First-principles data

Si-I, substitutional Al paired with C at an interstitial site (Al_Si–C_i), charge 0, spin 1/2, about C2v symmetry, nucleus: Si with 3 Si at 2.33 to 2.34 Å and 1 Al at 2.35 Å, 3.51 Å from the atom with the most spin, mean of 2 alike | r²SCAN on HSE06 geometries | local spin population from Voronoi analysis 0.037 electrons
4H-SiC (P63mc), P on C's site next to a vacancy of C, 4H polytype, charge 0, spin 1/2, on the hexagonal site of C and the quasi-cubic site of C, about Cs symmetry, nucleus: Si with 4 C at 1.88 to 1.90 Å, 3.11 Å from the atom with the most spin, mean of 2 alike | DD-PBE0 on HSE06 geometries (remark: this charge is never the stable one) | local spin population from Voronoi analysis 0.014 electrons
monoclinic HfO2 (P2_1/c), Mn atom occupying a Hf lattice site (Mn_Hf), charge 0, spin 3/2, about C1 symmetry, nucleus: Hf with 7 O at 2.04 to 2.22 Å, 3.1 Å from the atom with the most spin | r²SCAN on HSE06 geometries | local spin population from Voronoi analysis 0.003 electrons
alpha-quartz SiO2 (P3221), Ge on Si's site next to a vacancy of O, charge +1, spin 1/2, about C1 symmetry, nucleus: Si with 4 O at 1.61 to 1.62 Å, 3.11 Å from the atom with the most spin | DD-PBE0 on HSE06 geometries (remark: this charge is never the stable one) | local spin population from Voronoi analysis 0.008 electrons
beta-N4Si3, Zr atom occupying a Si lattice site (Zr_Si), charge -1, spin 1/2, about Cs symmetry, nucleus: Si with 4 N at 1.73 to 1.74 Å, 4.59 Å from the atom with the most spin | r²SCAN on HSE06 geometries | local spin population from Voronoi analysis 0.017 electrons